Calculated properties

## ReTcO (space group P63mc)
DFT (r2SCAN) results
enthalpy of formation: -0.6 eV atom⁻¹

## VWNi2B2 (space group Cm)
DFT (r2SCAN) results
volume per atom: 10 A^3/atom

## Fe (space group Fmmm)
r2SCAN, with faces that a learned potential relaxed and DFT didn't results
formation energy of a 5 nm nanoparticle from MLIP-relaxed slabs (no DFT relaxation): 0.292 eV atom⁻¹

## CsMg4B3N6 (space group P-1)
DFT (r2SCAN) results
magnetic moment per atom: 0.0 μB per atom